First-principles data

Calculations on an In atom (bonded to 5 O; 3.02 Å from the defect) at an O vacancy holding one H (charge -1; as H on metal; the missing O was bonded to 1 In, 1 Ga and 2 Zn; nearest metals Zn at 1.9 Å, Zn at 2.1 Å, In at 2.7 Å, Ga at 2.7 Å and Zn at 3.1 Å) in amorphous form of InGaZnO₄ with DFT (r2SCAN) (remark: not checked against measurements; a learned potential made the glass; metals trap two of the electrons, and in HSE06 such forms are almost never as stable as charge +1; without the cell's charged background, about 0.2 eV higher per unit of positive charge; with the core hole its sign may differ) yield an initial-state In 1s core-level shift (CLS) from the mean In binding energy in the defect-free film of -0.28 eV and an In 1s binding energy shift in the initial-state approximation, relative to the same atom without the defect of -0.24 eV.